Task: estimate the DFT (PBEsol) result for ZrTa4C5 (R-3m).
Answer: heat of formation -0.75 eV atom⁻¹

Task: estimate the DFT-LDA result for Pb5C4Ge (Imm2).
Answer: heat of formation 1.26 eV atom⁻¹

Q: What does DFT (PBE) give for orthorhombic Ni3Fe (Pmmn) (remark: doubtful: it includes the strain energy of another functional's geometry)?
A: The heat of formation is -0.07 eV atom⁻¹.

Task: estimate the DFT (PBEsol) result for rhombohedral CdGeO3 (R-3c).
Answer: heat of formation -1.46 eV atom⁻¹

Task: estimate the DFT (PBE) result for rhombohedral Sr2N (R-3m).
Answer: heat of formation -0.56 eV atom⁻¹

Task: estimate the DFT (PBEsol) result for tetragonal Cs2AuBiBr6 (P4/mmm).
Answer: heat of formation -1.13 eV atom⁻¹

Task: estimate the DFT (PBE) result for cubic BaCaYBiO6 (F-43m).
Answer: heat of formation -2.31 eV atom⁻¹

Task: estimate the DFT (PBEsol) result for γ-In2Se3.
Answer: heat of formation -0.49 eV atom⁻¹
As measured, In2Se3 (hexagonal) has a formation enthalpy of -326 kJ/mol.

Task: estimate the PBE+D3(BJ) result for rhombohedral Bi3SbTe6 (R3m).
Answer: heat of formation -0.20 eV atom⁻¹

Q: What does RPBE give for orthorhombic PbCoSO (Cmcm) (remark: doubtful: it includes the strain energy of another functional's geometry)?
A: The heat of formation is -0.42 eV atom⁻¹.

Task: estimate the MACE-MPA-0 (machine-learned potential) result for orthorhombic NaScZr2O6 (Amm2).
Answer: heat of formation -3.11 eV atom⁻¹

Q: What does DFT-LDA give for monoclinic CoPt2NiAl4 (Pm) (remark: doubtful: it includes the strain energy of another functional's geometry)?
A: The heat of formation is -0.78 eV atom⁻¹.

Task: estimate the LAK result for tetragonal BaNbO2S (P4/mmm).
Answer: heat of formation -2.43 eV atom⁻¹

Task: estimate the DFT (PBE) result for tetragonal Li2CdSiTe4 (I-4).
Answer: heat of formation -0.53 eV atom⁻¹

Q: What does PET-OMAD-S (machine-learned potential) give for trigonal ordered MoS0.5Se1.5 (P-3m1) (P-3m1 configuration, 20% heteroatomic pairs) (remark: doubtful: it includes the strain energy of another functional's geometry)?
A: The heat of formation is -0.77 eV atom⁻¹.

Task: estimate the DFT (r2SCAN) result for trigonal Mg3P2 (P-3m1).
Answer: heat of formation -0.78 eV atom⁻¹
Measurements on Mg3P2 (Ia-3) find a formation enthalpy of -464 kJ/mol (298 K).

Q: What does DFT-LDA give for rhombohedral ordered Na0.5Li0.5NbO3 (R3)?
A: The heat of formation is -3.00 eV atom⁻¹.

Task: estimate the PBE+U result for tetragonal Ba2WCrO6 (I4/mmm).
Answer: heat of formation -2.74 eV atom⁻¹

Q: What does DFT (PBE) give for orthorhombic Ga3PAs2 (Imm2)?
A: The heat of formation is -0.36 eV atom⁻¹.

Q: What does DFT (PBE) give for orthorhombic Sm6Co2Al (Immm)?
A: The heat of formation is -0.18 eV atom⁻¹.

Task: estimate the DFT (r2SCAN) result for orthorhombic ordered Hf0.5Ti0.5Si2 (Amm2) (remark: doubtful: it includes the strain energy of another functional's geometry).
Answer: heat of formation -0.54 eV atom⁻¹

Q: What does PET-OMAD-S (machine-learned potential) give for tetragonal ordered Rb0.5Li0.5H (P4/mmm)?
A: The heat of formation is -0.03 eV atom⁻¹.

Q: What does SCAN give for InGa3 (P63/mmc) (remark: doubtful: it includes the strain energy of another functional's geometry)?
A: The heat of formation is 0.16 eV atom⁻¹.

Task: estimate the DFT (r2SCAN) result for tetragonal NiCo2Si3 (P4/mmm) (remark: doubtful: it includes the strain energy of another functional's geometry).
Answer: heat of formation -0.28 eV atom⁻¹

Task: estimate the DFT-LDA result for orthorhombic SnZrGe2Se8 (Pmm2) (remark: doubtful: it includes the strain energy of another functional's geometry).
Answer: heat of formation -0.39 eV atom⁻¹

Task: estimate the DFT (PBE) result for tetragonal C5SiN8 (I-4) (remark: doubtful: it includes the strain energy of another functional's geometry).
Answer: heat of formation 0.52 eV atom⁻¹

Task: estimate the DFT (PBEsol) result for hexagonal CdIn2GeO6 (P-6m2).
Answer: heat of formation -1.38 eV atom⁻¹

Task: estimate the DFT (PBEsol) result for hexagonal BiP (P6_3mc).
Answer: heat of formation 0.24 eV atom⁻¹

Task: estimate the SevenNet-l3i5 (machine-learned potential) result for cubic La2RuTiO6 (Fm-3m).
Answer: heat of formation -2.65 eV atom⁻¹

Q: What does rev-vdW-DF2 give for orthorhombic PbGeS2 (Pmc2_1)?
A: The heat of formation is -0.52 eV atom⁻¹.

Task: estimate the PBE+U result for Gd8CoAl3 (P63mc).
Answer: heat of formation -0.21 eV atom⁻¹

Task: estimate the DFT-LDA result for tetragonal PbHfO3 (P4mm).
Answer: heat of formation -2.92 eV atom⁻¹